* Ag4Au2In (space group Cm): r2SCAN Ag–neighbour distance averaged over the 12 closest atoms 2.934 angstrom, Au–neighbour distance averaged over the 12 closest atoms 2.940 angstrom
* Pd6AgAu3Sn2 (space group Cm): r2SCAN Ag–neighbour distance averaged over the 12 closest atoms 2.871 angstrom, Au–neighbour distance averaged over the 12 closest atoms 2.873 angstrom